First-principles data

cubic BAs (F-43m), Ga on B's site, neutral, 1e20 defects/cm³ by HSE06 (partly with r2SCAN force constants) + T-matrix and Boltzmann transport (remark: the same calculation in r2SCAN missed its lab check) => lattice thermal conductivity κ$_L$ at 300 K in the mass-only approximation for defect scattering 262 W m-1 K-1, lattice thermal conductivity at 300 K with defect scattering from force-constant changes only 260 W m-1 K-1
beta-Si$_3$N$_4$, Sc at the Si position (Sc$_{Si}$), charge state -1, free-carrier scattering neglected, defect concentration 1 × 10²⁰ cm⁻³, directionally averaged by HSE06 (partly with r2SCAN force constants) + T-matrix and Boltzmann transport (remark: the same calculation in r2SCAN missed its lab check on dopants that give free carriers; the defect's scattering is probably a little low; this method makes the pure crystal's conductivity far too high) => lattice thermal conductivity κ$_L$ at 300 K for a boundary mean free path of 20 nm 17.1 W m-1 K-1, lattice thermal conductivity κ$_L$ at 300 K for a boundary mean free path of 100 nm 30.9 W m-1 K-1, lattice thermal conductivity κ$_L$ at 300 K for a boundary mean free path of 1000 nm 50.7 W m-1 K-1
Ga1 In1 O4 Zn1 (R3m), Si at the In position (Si$_{In}$), ordered structure, charge state +1, phonon-carrier scattering neglected, directionally averaged by PBEsol (partly with r2SCAN force constants) + T-matrix and Boltzmann transport (remark: the same calculation in r2SCAN missed its lab check on dopants that give free carriers; the defect's scattering is probably a little low; the real, disordered material conducts heat much less well) => phonon thermal conductivity at 300 K and a defect density of 1 × 10¹⁷ cm⁻³ 23.2 W m-1 K-1, k$_L$ (300 K, defect conc. 1e18 cm⁻³) 23.2 W m-1 K-1, lattice thermal conductivity (LTC) with 1 × 10^19 defects/cm^3 at T = 300 K 22.9 W m-1 K-1, lattice thermal conductivity (LTC) with 1 × 10^20 defects/cm^3 at T = 300 K 20.6 W m-1 K-1, phonon thermal conductivity at 300 K and a defect density of 1 × 10²¹ cm⁻³ 13.2 W m-1 K-1
4H-SiC, Sn at the Si position (Sn$_{Si}$), 4H phase, 1×10^20 cm^-3 neutral defects on hexagonal Si sites, average over crystal directions by HSE06 (partly with r2SCAN force constants) + T-matrix and Boltzmann transport (remark: the same calculation in r2SCAN missed its lab check; from a small supercell, whose images affect the defect strongly) => lattice thermal conductivity κ$_L$ at 300 K for a boundary mean free path of 20 nm 26.5 W m-1 K-1, lattice thermal conductivity κ$_L$ at 300 K for a boundary mean free path of 100 nm 56.8 W m-1 K-1, lattice thermal conductivity κ$_L$ at 300 K for a boundary mean free path of 1000 nm 91.8 W m-1 K-1
wurtzite GaN (P63mc), Ti on Ga's site, charge +1, no free-carrier scattering, 1e20 defects/cm³, averaged over directions by HSE06 (partly with r2SCAN force constants) + T-matrix and Boltzmann transport (remark: the same calculation in r2SCAN missed its lab check on dopants that give free carriers; the defect's scattering is probably a little low; from a small supercell, whose images affect the defect strongly) => lattice thermal conductivity at 300 K with defect scattering from force-constant changes only 200 W m-1 K-1
C (Fd$\bar{3}$m), Si at an interstitial site (Si$_{i}$), charge state -1, 1 unpaired electron, free-carrier scattering neglected by r2SCAN + T-matrix and Boltzmann transport (remark: this method missed its lab check on dopants that give free carriers; leaves out scattering by the defect's spin or reorientation; rough, as it's largely extrapolated to long waves) => phonon thermal conductivity at 300 K and a defect density of 1 × 10²¹ cm⁻³ 190 W m-1 K-1
diamond-cubic Ge, Mo substitutional (Mo$_{Ge}$), charge state 0, 2 unpaired spins by HSE06 (partly with r2SCAN force constants) + T-matrix and Boltzmann transport (remark: the same calculation in r2SCAN missed its lab check; leaves out scattering by the defect's spin or reorientation; from a small supercell, whose images affect the defect strongly) => phonon thermal conductivity at 300 K and a defect density of 1 × 10¹⁷ cm⁻³ 66.4 W m-1 K-1, k$_L$ (300 K, defect conc. 1e18 cm⁻³) 65.7 W m-1 K-1, lattice thermal conductivity (LTC) with 1 × 10^19 defects/cm^3 at T = 300 K 60.4 W m-1 K-1, lattice thermal conductivity (LTC) with 1 × 10^20 defects/cm^3 at T = 300 K 43.1 W m-1 K-1, phonon thermal conductivity at 300 K and a defect density of 1 × 10²¹ cm⁻³ 19.8 W m-1 K-1
diamond cubic Si (Fd$\bar{3}$m), Mo substitutional (Mo$_{Si}$), charge state 0, 2 unpaired spins by PBEsol (partly with r2SCAN force constants) + T-matrix and Boltzmann transport (remark: the same calculation in r2SCAN missed its lab check; leaves out scattering by the defect's spin or reorientation; from a small supercell, whose images affect the defect strongly) => phonon thermal conductivity at 300 K and a defect density of 1 × 10¹⁷ cm⁻³ 131 W m-1 K-1, k$_L$ (300 K, defect conc. 1e18 cm⁻³) 126 W m-1 K-1, lattice thermal conductivity (LTC) with 1 × 10^19 defects/cm^3 at T = 300 K 104 W m-1 K-1, lattice thermal conductivity (LTC) with 1 × 10^20 defects/cm^3 at T = 300 K 58.0 W m-1 K-1
zinc-blende GaSb (F-43m), Sn on Ga's site, charge +1, no free-carrier scattering, 1e20 defects/cm³ by r2SCAN + T-matrix and Boltzmann transport (remark: this method missed its lab check on dopants that give free carriers) => lattice thermal conductivity κ$_L$ at 300 K in the mass-only approximation for defect scattering 30.9 W m-1 K-1
rutile SnO$_2$, vanadium at the Sn position, charge state +1, free-carrier scattering neglected, defect concentration 1 × 10²⁰ cm⁻³, directionally averaged by PBEsol (partly with r2SCAN force constants) + T-matrix and Boltzmann transport (remark: the same calculation in r2SCAN missed its lab check on dopants that give free carriers; the defect's scattering is probably a little low; the change in the bonds probably reaches beyond the atoms calculated) => lattice thermal conductivity κ$_L$ at 300 K for a boundary mean free path of 20 nm 9.26 W m-1 K-1, lattice thermal conductivity κ$_L$ at 300 K for a boundary mean free path of 100 nm 16.1 W m-1 K-1, lattice thermal conductivity κ$_L$ at 300 K for a boundary mean free path of 1000 nm 23.8 W m-1 K-1
bixbyite In$_2$O$_3$ (Ia$\bar{3}$), F at an interstitial site (F$_{i}$), q = -1, without phonon-carrier scattering by r2SCAN + T-matrix and Boltzmann transport (remark: this method missed its lab check on dopants that give free carriers; the defect's scattering is probably a little low) => phonon thermal conductivity at 300 K and a defect density of 1 × 10¹⁷ cm⁻³ 13.4 W m-1 K-1, k$_L$ (300 K, defect conc. 1e18 cm⁻³) 13.4 W m-1 K-1, lattice thermal conductivity (LTC) with 1 × 10^19 defects/cm^3 at T = 300 K 13.3 W m-1 K-1, lattice thermal conductivity (LTC) with 1 × 10^20 defects/cm^3 at T = 300 K 12.6 W m-1 K-1, phonon thermal conductivity at 300 K and a defect density of 1 × 10²¹ cm⁻³ 9.02 W m-1 K-1
monoclinic HfO$_2$, Al at the Hf position (Al$_{Hf}$), charge state +1, free-carrier scattering neglected, defect concentration 1 × 10²⁰ cm⁻³, directionally averaged by r2SCAN + T-matrix and Boltzmann transport (remark: this method missed its lab check on dopants that give free carriers; the defect's scattering is probably a little low; the host's anharmonic force constants fit less well than usual) => lattice thermal conductivity at 300 K with defect scattering from force-constant changes only 9.29 W m-1 K-1
cubic AlSb, Ni at an interstitial site (Ni$_{i}$), neutral charge state by r2SCAN + T-matrix and Boltzmann transport (remark: this method missed its lab check) => phonon thermal conductivity at 300 K and a defect density of 1 × 10¹⁷ cm⁻³ 62.7 W m-1 K-1, k$_L$ (300 K, defect conc. 1e18 cm⁻³) 61.5 W m-1 K-1, lattice thermal conductivity (LTC) with 1 × 10^19 defects/cm^3 at T = 300 K 52.5 W m-1 K-1, lattice thermal conductivity (LTC) with 1 × 10^20 defects/cm^3 at T = 300 K 28.6 W m-1 K-1, phonon thermal conductivity at 300 K and a defect density of 1 × 10²¹ cm⁻³ 11.3 W m-1 K-1
α-Al$_2$O$_3$ (R$\bar{3}$c), As at an interstitial site (As$_{i}$), q = +3, defect density 1×10²⁰ cm⁻³, without phonon-carrier scattering by HSE06 (partly with r2SCAN force constants) + T-matrix and Boltzmann transport (remark: the same calculation in r2SCAN missed its lab check on dopants that give free carriers; the defect's scattering is probably a little low) => in-plane (⊥ c) lattice thermal conductivity at 300 K 24.2 W m-1 K-1, lattice thermal conductivity along the c axis at 300 K 25.3 W m-1 K-1
B4 ZnO, As at the Zn position (As$_{Zn}$), q = +3, without phonon-carrier scattering, orientational average by HSE06 (partly with r2SCAN force constants) + T-matrix and Boltzmann transport (remark: the same calculation in r2SCAN missed its lab check on dopants that give free carriers; the defect's scattering is probably a little low) => phonon thermal conductivity at 300 K and a defect density of 1 × 10¹⁷ cm⁻³ 54.0 W m-1 K-1, k$_L$ (300 K, defect conc. 1e18 cm⁻³) 53.1 W m-1 K-1, lattice thermal conductivity (LTC) with 1 × 10^19 defects/cm^3 at T = 300 K 46.3 W m-1 K-1, lattice thermal conductivity (LTC) with 1 × 10^20 defects/cm^3 at T = 300 K 27.8 W m-1 K-1, phonon thermal conductivity at 300 K and a defect density of 1 × 10²¹ cm⁻³ 11.3 W m-1 K-1
cubic AlAs, Mg at the Al position (Mg$_{Al}$), q = -1, defect density 1×10²⁰ cm⁻³, without phonon-carrier scattering by HSE06 (partly with r2SCAN force constants) + T-matrix and Boltzmann transport (remark: the same calculation in r2SCAN missed its lab check on dopants that give free carriers; the defect's scattering is probably a little low) => lattice thermal conductivity κ$_L$ at 300 K for a boundary mean free path of 20 nm 7.68 W m-1 K-1, lattice thermal conductivity κ$_L$ at 300 K for a boundary mean free path of 100 nm 17.8 W m-1 K-1, lattice thermal conductivity κ$_L$ at 300 K for a boundary mean free path of 1000 nm 36.3 W m-1 K-1
zinc-blende AlP (F-43m), Zr on Al's site, charge +1, no free-carrier scattering, 1e20 defects/cm³ by r2SCAN + T-matrix and Boltzmann transport (remark: this method missed its lab check on dopants that give free carriers; the defect's scattering is probably a little low) => lattice thermal conductivity κ$_L$ at 300 K for a boundary mean free path of 20 nm 10.6 W m-1 K-1, lattice thermal conductivity κ$_L$ at 300 K for a boundary mean free path of 100 nm 20.0 W m-1 K-1, lattice thermal conductivity κ$_L$ at 300 K for a boundary mean free path of 1000 nm 30.5 W m-1 K-1
wurtzite AlN (P63mc), interstitial Ta, charge +5, no free-carrier scattering, 1e20 defects/cm³ by HSE06 (partly with r2SCAN force constants) + T-matrix and Boltzmann transport (remark: the same calculation in r2SCAN missed its lab check on dopants that give free carriers; the defect's scattering is probably a little low) => in-plane (⊥ c) lattice thermal conductivity at 300 K 72.3 W m-1 K-1, lattice thermal conductivity along the c axis at 300 K 68.4 W m-1 K-1
zinc blende GeSi, Cu at an interstitial site (Cu$_{i}$), ordered approximant, net defect charge +1 e, 1×10²⁶ defects/m³, e-ph scattering omitted by HSE06 (partly with r2SCAN force constants) + T-matrix and Boltzmann transport (remark: the same calculation in r2SCAN missed its lab check on dopants that give free carriers; the real, disordered material conducts heat much less well) => LTC at 300 K with the defect modelled as massless and altering only the interatomic force constants 94.2 W m-1 K-1
zinc-blende InP (F-43m), Mg on In's site, charge -1, no free-carrier scattering by PBEsol (partly with r2SCAN force constants) + T-matrix and Boltzmann transport (remark: the same calculation in r2SCAN missed its lab check on dopants that give free carriers; the defect's scattering is probably a little low; the change in the bonds probably reaches beyond the atoms calculated) => phonon thermal conductivity at 300 K and a defect density of 1 × 10¹⁷ cm⁻³ 51.0 W m-1 K-1, k$_L$ (300 K, defect conc. 1e18 cm⁻³) 50.3 W m-1 K-1, lattice thermal conductivity (LTC) with 1 × 10^19 defects/cm^3 at T = 300 K 44.7 W m-1 K-1, lattice thermal conductivity (LTC) with 1 × 10^20 defects/cm^3 at T = 300 K 26.7 W m-1 K-1, phonon thermal conductivity at 300 K and a defect density of 1 × 10²¹ cm⁻³ 11.1 W m-1 K-1
beta-Ga$_2$O$_3$, Sc at the Ga position (Sc$_{Ga}$), octahedral Ga site, neutral charge state, defect concentration 1 × 10²⁰ cm⁻³, directionally averaged by HSE06 (partly with r2SCAN force constants) + T-matrix and Boltzmann transport (remark: the same calculation in r2SCAN missed its lab check) => lattice thermal conductivity κ$_L$ at 300 K for a boundary mean free path of 20 nm 5.51 W m-1 K-1, lattice thermal conductivity κ$_L$ at 300 K for a boundary mean free path of 100 nm 8.82 W m-1 K-1, lattice thermal conductivity κ$_L$ at 300 K for a boundary mean free path of 1000 nm 13.2 W m-1 K-1